First-principles data

| crystal | space group | case | functional | remark | result |
|---|---|---|---|---|---|
| (0001)-oriented ordered Sn0.5Ge0.5 surface | P-6m2, #187 | 14.4 Å film, hydrogen-capped | LDA | - | density of electronic states g(E) within roughly 0.2 eV on either side of the Fermi level 0.019 states/eV per atom; γ (relative to bulk and molecular H2) 0.292 J m⁻² |
| AlGa2InO6 | R3, #146 | - | PBE | doubtful | mh* (harmonic average over directions) 1.528 mₑ |
| (1 1 0)-oriented niobium monophosphide surface | I41md, #109 | 5.9 Å film | PBE | doubtful: it includes the strain energy of another functional's geometry | surface energy per unit area 2.20 J m⁻² |
| MoS6TaW | Cm, #8 | neutral sulfur monovacancy (site 3 of 6), 27-atom cell, from the pure elements | rev-vdW-DF2 | - | formation energy E_f 3.32 eV |
| Mg3CdZn2O6 | P3m1 | neutral Mg-on-Zn antisite (site 1 of 2), 36-atom cell | PBEsol | - | calculated max. energy gap near EF 0.882 eV; calculated HOMO-LUMO gap 0.882 eV |
| (0 1 0)-oriented AuPdSn8 surface | C222, #21 | 17.6 Å film | PBEsol | - | work function φ 4.07 eV |
| As7Ga4In3 | Cm, #8 | - | PBE | - | calculated HOMO-LUMO gap 0.000 eV |
| NiCuAl2 | P4/mmm | - | PBEsol | - | cell volume per atom 12.2 Å³/atom |
| Sn5SiGe6 | P31m | - | PBEsol | - | formation energy 0.05 eV atom⁻¹ |
| IrO8RuW2 | Cmm2, #35 | - | PBEsol | doubtful | density of electronic states g(E) within roughly 0.4 eV on either side of the Fermi level 0.362 states/eV per atom |
| S4TaW | P-6m2, #187 | antimony substituting for sulfur (next to 3 W), 25% Sb | r²SCAN+D3(BJ) | - | cell length a 3.246 Å; c 13.01 Å; average bond length at the dopant site (3 nearest neighbors) 2.887 Å; volume change per atom 5.938 % |
| BGaInP3 | P3m1, #156 | - | PBEsol | - | cell length a 3.725 Å; c 9.372 Å |